DFT results

| Crystal | Space group | Method | Remark | ΔEf [eV atom⁻¹] |
|---|---|---|---|---|
| monoclinic Pt2S6SeTeV2 | #8 | MS1 | doubtful: it includes the strain energy of another functional's geometry | -0.6 |
| tetragonal CPbSn2 | #122 | MS2 | doubtful: it includes the strain energy of another functional's geometry | 0.7 |
| trigonal Ga5InSb6 | #156 | r²SCAN+D3(BJ)+SOC | - | -0.2 |
| hexagonal ScZn6Zr2 | #191 | TM | doubtful: the cell isn't fully relaxed | -0.3 |